Simulation summary

r²SCAN+rVV10 predicts that ganomalite-type Pb3Ca2Si3O11 has a magnetization M of 0.00 μB per atom.

perturbation theory (r²SCAN) predicts that rhombohedral germanium monotelluride (temperature: 900, bands: hse06, carriers: electrons, doping: 19) has an electronic dielectric constant supplied to AMSET of 31.2.

r²SCAN+U predicts that MnBiPbO4 (P2_1/c, monoclinic) (temperature: 300) has a r2SCAN+U BTE 4ph share of heat-carrying phonon scattering at T = 300 K of 18.8 % and a phonon mean free path at 50% cumulative lattice thermal conductivity at 300 K (BTE, r2SCAN+U) of 4.0 nm.

r²SCAN predicts that Zr3ScN (Pm-3m, cubic) has a computed E_gap of 0.00 eV.

r²SCAN+U with the gap of HSE06, with independent particles gives Pt2PdNi3O9 (P3c1, trigonal) an imaginary part of the film's refractive index at 248 nm of 1.72 and a 248 nm refractive index (RI) of the film of 2.55.

PBEsol predicts that AuYH2 (P4/nmm, tetragonal) has an atomic volume of 12.2 Å^3/atom.

r²SCAN predicts that Al4Ag8La (I4/mmm, tetragonal) has a formation enthalpy of -0.22 eV/atom.

r²SCAN gives CoMg2H4 (Fd-3m, cubic) a largest atom-resolved magnetic moment of 1.37 μB, a saturation magnetic polarisation Js of 0.21 T, an absolute spin polarisation at the Fermi level of 78 % and a FM stabilisation energy against the most favourable competing order of 82 meV per magnetic atom.